Simulation summary

r2SCAN+rVV10 on rescaled rev-vdW-DF2 geometries run on Mo in place of one Al atom 2.7 Å below the Al-terminated γ-TiAl(110) surface, indices of the four-atom cell (remark: the same calculation in rev-vdW-DF2 missed its lab check on pure metals; the slab may have a lower magnetic state) finished: substitution energy (Mo taken from solid Mo, Al returned to solid Al) = 0.95 eV, segregation energy (from the like site 5.5 Å deep, negative if this site is favored) = 0.09 eV
transition-state theory on rev-vdW-DF2//r2SCAN+rVV10 run on bare Ru(0001) slab, reaction Ru(dmbd)(CO)3 → Ru(dmbd)(CO)3* (between the inhibitors; Ru(dmbd)(CO)3 = tricarbonyl(2,3-dimethylbutadiene)ruthenium) at a full inhibitor layer of ethanol (bound by EtOH → C2H5O* + ½ H2; 5.7 per nm²), less one molecule per cell,, 1.57 nm² cell, gas at 10 Pa (remark: not checked against measurements; from a constrained structure, not a true saddle; other bonds change too; the inhibitors move aside, over an unknown barrier; the top may be a constrained point on the way into the layer; with estimated vibrations) finished: log10 of the net rate per site in s⁻¹, ignoring competing reactions (150 °C) = -20.3, log10 of the net rate per site in s⁻¹, ignoring competing reactions (250 °C) = -16.9, log10 of the net rate per site in s⁻¹, ignoring competing reactions (350 °C) = -14.5